Simulation summary

* Rb₂AsP₂ (space group Fmmm), P_As× defect, 50-atom cell, chemical potentials of the pure elements: HSE (remark: doubtful: it includes the strain energy of another functional's geometry) ΔEf -0.10 eV
* CsCNSe (space group Pnma), (010) surface, 15.9 Å film: r²SCAN IP 5.30 eV